Crystal	Space group	Functional	Remark	E_mix (ref. Fr2TiCl6 and Cs2TiCl6, both Fm-3m) [meV atom⁻¹]
FrCsTiCl6	F-43m	HSE06 hybrid DFT	doubtful: it includes the strain energy of another functional's geometry	0.506